Q: What does LDA give for Ir3Co2Y [Cmmm, #65]?
A: The average DOS within approximately ±0.4 eV of the Fermi level is 1.475 states/eV per atom.

Q: What does r2SCAN+SOC give for a neutral gallium vacancy (V_Ga) (9-fold site) in Ga2AgLa2 [C2/m, #12] (simulation box of 30 atoms)?
A: The average DOS within approximately ±0.4 eV of the Fermi level is 0.761 states/eV per atom.

Task: estimate the RS-DDH result for a silicon-for-aluminum substitution (Si_Al) in AlMnF5 [Cmcm, #63] (1 out of 6).
Answer: total spin magnetic moment of the cell 29 Bohr magnetons and maximum local spin moment 4.655 Bohr magnetons

Task: estimate the HISS+SOC result for BaCaSi [Pnma].
Answer: computed minimum direct band gap 0.833 eV

Task: estimate the r2SCAN result for a neutral scandium antisite on the tellurium site (Sc_Te) (next to 3 Cu and 2 Sc) in Cu2Sc3CsTe6 [C2/m, #12] (simulation box of 36 atoms).
Answer: average outward displacement of the defect's nearest neighbors -0.042 Å and maximum atomic displacement in the host lattice 0.505 Å

Q: What does HSE06 give for In4Ni4Co4ZrHf3 [P-43m, #215]?
A: The net spin moment is 0.5 μB per atom.

Task: estimate the PBEsol result for the neutral selenium self-interstitial (Se_i) in NaCsSe [P4/nmm, #129] (vs. pure elements, 24 atoms/cell).
Answer: E_form 0.7 eV

Task: estimate the r2SCAN result for KFrI2 [R-3m, #166].
Answer: direction-averaged hole mass mh (harmonic mean) 1.238 m_e

Task: estimate the vdW-DF3-opt1 result for Pt4ZnCd2Al [Fmm2] (remark: doubtful: it includes the strain energy of another functional's geometry).
Answer: enthalpy of mixing ΔH_mix from the I4/mmm end members Pt4Zn3Al and Pt4Cd3Al 47.89 meV/atom

Q: What does r2SCAN+SOC give for the (001) surface of Ba3CaMg [Cmcm] (9.3 Å film)?
A: The surface formation energy is 0.4 J/m².

Q: What does HSE06 give for a neutral tungsten antisite on the titanium site (W_Ti) in Ti2WTa3C6 [P-1, #2] (vs. pure elements, 24 atoms/cell) (remark: doubtful: it includes the strain energy of another functional's geometry)?
A: The E_form is 2.6 eV.

Q: What does LDA give for a neutral strontium vacancy (V_Sr) (site 1 of 2) in TiTa2Sr3O9 [P-3m1, #164] (simulation box of 45 atoms)?
A: The average DOS within approximately ±0.4 eV of the Fermi level is 0.199 states/eV per atom.